InLa3B [Pm-3m]; r2SCAN; volumetric mass density: 5.89 g/cm³; energy relative to competing phases: 196 meV per atom; atomization energy per atom: 4.35 eV/atom; total density of states (TDOS) at EF: 1.05 per eV per atom
calcium hexafluorozirconate [P4_2/m]; r²SCAN+rVV10; volumetric mass density: 4.08 g/cm³; energy relative to competing phases: 11 meV per atom; atomization energy per atom: 5.87 eV/atom
Ba2SrWO6 [R-3]; r2SCAN; volumetric mass density: 6.73 g/cm³; atomization energy per atom: 6.08 eV/atom
Ti2EuKO6 [Cm]; r2SCAN; volumetric mass density: 5.40 g/cm³; energy relative to competing phases: 40 meV per atom; atomization energy per atom: 6.06 eV/atom
AuNb2 [I4/mmm]; r2SCAN; volumetric mass density: 11.82 g/cm³; atomization energy per atom: 5.40 eV/atom; total density of states (TDOS) at EF: 1.077 per eV per atom
zirconium monobromide [P3m1]; r²SCAN+rVV10; volumetric mass density: 5.71 g/cm³; energy relative to competing phases: 51 meV per atom; atomization energy per atom: 4.86 eV/atom; total density of states (TDOS) at EF: 0.44 per eV per atom
ReCs2Br6 [Fm-3m]; r2SCAN; volumetric mass density: 4.85 g/cm³; energy relative to competing phases: -124 meV per atom; atomization energy per atom: 3.16 eV/atom
U2NSe2 [Pnma]; r²SCAN+rVV10; volumetric mass density: 9.43 g/cm³; energy relative to competing phases: 31 meV per atom; atomization energy per atom: 6.14 eV/atom; total density of states (TDOS) at EF: 0.21 per eV per atom
CrCu2NaCl6 [R-3]; PBE; volumetric mass density: 3.04 g/cm³; energy relative to competing phases: 26 meV per atom; atomization energy per atom: 3.08 eV/atom
sodium tetrafluoroberyllate [P-3m1]; PBE; volumetric mass density: 2.48 g/cm³; energy relative to competing phases: 54 meV per atom; atomization energy per atom: 4.46 eV/atom; vs observed: Na2BeF4 (γ (orthorhombic), Pnma): density 2.48 g/cm³
Ti3Ge [I-4]; r2SCAN; volumetric mass density: 5.37 g/cm³; energy relative to competing phases: 14 meV per atom; atomization energy per atom: 4.97 eV/atom; total density of states (TDOS) at EF: 0.99 per eV per atom
CuY2NaS4 [C2/m]; r2SCAN; volumetric mass density: 3.68 g/cm³; energy relative to competing phases: 32 meV per atom; atomization energy per atom: 4.97 eV/atom